- Heusler TiCo2Sn (Fm-3m), at 3 GPa: GGA-PBE magnetic moment 0.50 μB per atom; vs measured: TiCo2Sn (Fm-3m) at ambient pressure: saturation moment per atom = 0.5 μB (low temperature compared to Tc, SQUID magnetometry)
- ordered Sn$_{0.5}$Ge$_{0.5}$O$_2$ (Pnc2): HSE03 theoretical direct gap E$_g$,dir 2.986 eV
- ordered W$_{0.5}$Mo$_{0.5}$S$_2$ (P$\bar{6}$m2), under an applied pressure of 1.5 GPa: SevenNet-0+D3(BJ) (machine-learned potential) average volume per atom 16.8 Å^3/atom
- B-Ta$_2$O$_5$ (C2/c), applied [001]–[010] shear of +4.5%: GGA-PBEsol theoretical E$_{gap}$ 3.07 eV; vs measured: unstrained Ta2O5 (phase not stated): band gap = 3.9 eV
- Al1 N5 Sc2 Y2 (Cm): GGA-PBEsol minimum first-shell distance around Al 2.007 Å, longest Al–neighbour distance in the first coordination sphere 2.313 Å
- Pb3Ge7 (Cm): optB88-vdW near-Fermi-level density of states (DOS, window half-width ≈ 0.2 eV) 0.125 states/eV per atom
- ZrO2 (P42/nmc), -1.5% biaxial strain in the (100) plane: RPBE electron band mass 0.81 m₀
- Al1 B1 N2 (P$\bar{3}$m1): rev-vdW-DF2 lattice parameter a 2.875 Å, c lattice constant 13.85 Å, volumetric mass density 2.205 g cm⁻³, average distance from each atom to its closest neighbor 1.660 Å
- rock-salt InTe, +1% equibiaxial strain in (001), other strain components zero: LDA minimum optical phonon frequency ω$_{min}$ at the Γ point (imaginary modes negative) 82.42 cm-1
- Co1 Ni1 W2 (Pmmm), biaxial ε$_∥$ = +2.25%, (001) plane: SevenNet-0 (machine-learned potential) elastic strain energy 14.20 meV/atom, mean in-plane stress (negative in compression) 7.915 GPa
- Hf1 N6 Zr5 (P$\bar{6}$m2): GGA-PBE near-Fermi-level density of states (DOS, window half-width ≈ 0.4 eV) 0.275 states/eV per atom
- O6 Si2 Sn1 (C2), -2.4% equibiaxial strain in (001), other strain components zero: GGA-PBE elastic strain energy 4.284 meV/atom, mean in-plane stress (negative in compression) -1.760 GPa
- C2 La1 Mn1 (P4$_1$): GGA-PBE average volume per atom 14.3 Å^3/atom
- ordered Mg$_{0.5}$Zn$_{0.5}$S$_{0.5}$Se$_{0.5}$ (R3m), same cell size and shape as MgCdSSe: GGA-PBEsol average distance from each atom to its closest neighbor 2.605 Å, Zn-site bond length averaged over the 6 nearest neighbours 2.681 Å
- Cd3 S2 Se1 (P3m1): GGA-PBEsol average volume per atom 25.9 Å^3/atom
- W3Mo (R-3m), +3.6% biaxial strain in the (11-20) plane: r²SCAN average volume per atom 16.6 Å^3/atom